Computed values

harmonic transition-state theory on r²SCAN+rVV10//rev-vdW-DF2 gives hydrogen loss from adsorbed CH$_{2}$CHCCH (CH$_{2}$CHCCH* → CH$_{2}$CHCC* + H*) on the Si/Ti-terminated C54-TiSi$_{2}$(131) slab with bulk axes a < b < c (remark: the same calculation in rev-vdW-DF2 missed its lab check on barriers) a base-10 logarithm of the forward reaction rate constant in s⁻¹ at 200 °C of 1.9, a base-10 logarithm of the forward reaction rate constant in s⁻¹ at 300 °C of 3.9, a base-10 logarithm of the forward reaction rate constant in s⁻¹ at 400 °C of 5.4, a log10 of the site-normalized backward rate constant in s⁻¹ at unit coverages, 300 °C of 6.0 and a log10 of the reaction probability per gas-surface collision at 300 °C of 0.0.